DFT results

Calculations on tetragonal Cd2TeS [P-4m2, No. 115] with r2SCAN+rVV10, from the elastic constants yield a polycrystalline P-wave velocity VP of 3.60 km s⁻¹, a S-wave velocity VS of the polycrystalline aggregate of 1.62 km s⁻¹ and an elastic Debye temperature of 174 K.
Experimentally, SnLi2S3 (C2/c) has a band gap of 2.38 eV (monoclinic). With hybrid DFT (HSE06), we obtain for monoclinic SnLi2S3 [C2/c, No. 15] a calculated E_gap of 2.30 eV.
With r2SCANh, we obtain for monoclinic Nb12InBi3O36 [Cm, No. 8] an enthalpy of formation of -2.62 eV per atom.
Calculations on orthorhombic Zn4Pd5Sr2 [Fmmm, No. 69] with DFT (r2SCAN) yield an enthalpy of formation of -0.61 eV per atom.